h-boron nitride, N antisite on the B site, at the measured lattice, charge -1, spin 1/2, about Cs symmetry, nucleus: B with 3 N at 1.45 to 1.48 Å, 2.5 Å from the atom with the most spin, mean of 2 alike by hybrid DFT (HSE06) (remark: a lower, rearranged state exists) → ¹¹B quadrupolar coupling constant CQ 3.39 MHz, asymmetry parameter of the electric-field-gradient (EFG) tensor 0.16, spin density integrated over the atom's Voronoi cell 0.032 electrons, s-projected spin magnetization within the atom's PAW sphere 0.003 electrons, p-orbital spin population in the atom's PAW sphere 0.018 electrons